Ag2B2SeTe3 [C2, monoclinic]
functional: MACE-MPA-0 (machine-learned potential)
formation energy per atom: 0.15 eV/atom